{"compound": "cubic Sc2O3", "space_group": "Ia-3", "system": "F on O's site next to N on O's site", "method": "HSE06 hybrid DFT", "remark": "the host may rearrange around F_O–N_O(+5)", "E_b (F_O^+1 + N_O^+4 → (F_O-N_O)^+5, energy released on pairing) [eV]": -0.97}